Simulation summary

We ran r²SCAN on a (21-34)-oriented surface of calcium molybdenum oxide Ca3MoO6 (R-3) and found that its VBM depth below vacuum is 4.6 eV. We ran r²SCAN on a (01-11)-oriented surface of cerium oxyselenide (Ce2O2Se) (P-3m1) and found that its VBM depth below vacuum is 3.0 eV. We ran r²SCAN on the (131) surface of Sr5CaO6 (C2/m) and found that its VBM depth below vacuum is 3.8 eV. When the (100) surface of CoSbS (P213) (no spin) is calculated with r²SCAN+rVV10, the VBM depth below vacuum is 5.0 eV. When a (201)-oriented surface of calcium zinc fluoride CaZn2F6 (Pnma) is calculated with r²SCAN, the VBM depth below vacuum is 7.4 eV. When a (010)-oriented surface of wurtz-stannite Ag2CdSiS4 is calculated with r²SCAN, the VBM depth below vacuum is 5.7 eV. We ran r²SCAN+rVV10 on the (100) surface of InAlN2 (Pna21) and found that its VBM depth below vacuum is 5.4 eV. We ran r²SCAN+rVV10 on a (103)-oriented surface of strontium beryllium arsenide SrBe2As2 (I4/mmm) and found that its VBM depth below vacuum is 4.1 eV. When the (02-3) surface of Gd8Al7SbO24 (P-1) is calculated with r²SCAN, the VBM depth below vacuum is 5.7 eV. When a (11-1)-oriented surface of lanthanum aluminum oxide La4Al2O9 (P2_1/c) is calculated with r²SCAN, the VBM depth below vacuum is 4.8 eV. We ran r²SCAN on a (110)-oriented surface of calcium gallium oxide Ca3Ga4O9 (Cmm2) and found that its VBM depth below vacuum is 5.9 eV. We ran r²SCAN on the (110) surface of Lu2TiO5 (Cmcm) and found that its VBM depth below vacuum is 5.8 eV. We ran r²SCAN+rVV10 on a (110)-oriented surface of silver zinc gallium selenide AgZnGaSe3 (C222_1) and found that its VBM depth below vacuum is 5.5 eV. We ran r²SCAN on the (010) surface of Cd3UO6 (P21/c) and found that its VBM depth below vacuum is 6.7 eV. When a (0001)-oriented surface of PbSb2O6-type calcium metaantimonate (P-31m) is calculated with r²SCAN+rVV10, the VBM depth below vacuum is 5.7 eV. We ran r²SCAN on a (102)-oriented surface of zinc tantalum oxide ZnTaO3 (P-1) and found that its VBM depth below vacuum is 5.9 eV. We ran r²SCAN on a (11-1)-oriented surface of lanthanum cobaltite (LaCoO3) (C2/c) and found that its VBM depth below vacuum is 5.4 eV. When a (20-1)-oriented surface of cadmium metavanadate (CdV2O6) (C2/m) is calculated with r²SCAN, the VBM depth below vacuum is 8.7 eV. When a (0001)-oriented surface of aluminum selenide (Al2Se3) (R-3m) is calculated with r²SCAN+D4, the VBM depth below vacuum is 6.5 eV. We ran r²SCAN+rVV10 on the (11-20) surface of MgAlON (R3m) and found that its VBM depth below vacuum is 4.8 eV. When a (10-2)-oriented surface of lanthanum stannate (La2Sn2O7) (P2_1/c) is calculated with r²SCAN, the VBM depth below vacuum is 5.8 eV. We ran r²SCAN on the (31-2) surface of SrCa4O5 (C2/m) and found that its VBM depth below vacuum is 4.1 eV. When the (100) surface of SnC6P2H18Cl4 (P21/c) is calculated with r²SCAN, the VBM depth below vacuum is 6.5 eV. We ran r²SCAN on a (112)-oriented surface of nickel(II) sulfate (NiSO4) (Cmcm) and found that its VBM depth below vacuum is 7.8 eV.